DFT results

Zn-doped tetragonal (P42/nmc) Hf0.5Zr0.5O2 with Zn on 9.38% of cation sites and compensating vacancies on 4.69% of O sites, σ = 0, single SQS configuration, Zr15Hf14Zn3O61 by hybrid DFT (HSE06) (remark: not checked against measurements; the tetragonal cell is distorted, and is tetragonal only on average) => theoretical energy band gap (counting any defect levels) 5.49 eV
WSi2 in I4/mmm, substitutional Mo on the W site at a stacking fault on the (110) plane, displacement vector 1/4[1-11] by PBEsol on r²SCAN geometries (remark: not checked against measurements) => segregation energy at the site closest to the fault plane (negative = bound) -0.065 eV
the gas-phase ion-pair formation e⁻ + Si2H5 → SiH3SiH⁺ + H⁻ + e⁻ by PBE0-D3(BJ)//ωB97X-D3(BJ) (remark: not checked against measurements) => thermochemical onset at 0 K 10.66 eV
self-trapped hole center in the peroxide configuration (q = +2) in a-InGaZnO4 (quench rate 3 K ps⁻¹) by hybrid DFT (HSE06) (remark: a learned potential made the glass; not checked against measurements, and a related check on crystals missed) => σ[ε(+2/0)] across sites at the VBM 0.16 eV, site-to-site spread (1σ) in the +2/0 transition level above Ev for sites at the top of the valence band 0.13 eV
slab model of the orthorhombic Pca21 HfO2 (100) surface (free-standing, 4 cation layers), c-axis polarization, 2 H2O added to each side of the slab, in-plane cell area 25 Å² by r²SCAN+rVV10 (remark: not checked against measurements) => ⟨M–O⟩ bond length of 3-coordinated surface O atoms 2.12 Å, mean Bader charge of 3-coordinate oxygen at the surface -1.32 e, avg. M–OH bond length (surface OH, bound to 1 cation) 2.13 Å, average Bader charge per surface OH with 1 cation neighbor -0.71 e, mean bond distance from surface OH to its 2 neighbouring cations 2.14 Å, mean net Bader charge of OH bridging 2 cations at the surface -0.67 e
2H-MoS2 in P63/mmc, Cu(Mo) center, Δμi = 0 for all elements, relative to the elemental phases by r²SCAN+rVV10 with HSE06 band edges (remark: not checked against measurements) => E_form (EF at midgap) 5.78 eV, stable charge state q at midgap EF -1 e
B diffusion along the Σ3 (111)[1-10] symmetric tilt grain boundary in bcc W by DFT (r2SCAN) (remark: this method missed its lab check) => segregation energy from the W lattice interior, most stable bulk site as reference (negative = stable segregation) -3.57 eV
clean TiSi2(001) with the C54 structure, reaction Ru(chd)(CO)3 → C9H7O3Ru* + H* (by C-H scission; Ru(chd)(CO)3 = tricarbonyl(1,3-cyclohexadiene)ruthenium), cell footprint 1.57 nm² by r²SCAN+rVV10 (remark: the slab has a lower form) => dTS(C–H) of the bond cleaved in the reaction 1.74 Å, TS imaginary frequency (lower bound) 336 cm-1